DFT results

With r2SCAN meta-GGA, we obtain for Sr2SnN2 (Cmce) (at 300 K) (remark: metallic, and in good metals electrons carry most of the heat; the lattice part leaves out scattering by electrons, so may be too high) a lattice thermal conductivity of 3.7 W/(m K), an isotopically pure lattice thermal conductivity of 3.7 W/(m K), a lattice thermal conductivity in 100 nm grains of 2.5 W/(m K), a lattice thermal diffusivity of 2.0 mm²/s, an isochoric heat capacity of 1.81 MJ/(m³ K) and a heat capacity weighted anharmonic linewidth percent of frequency of 1.9.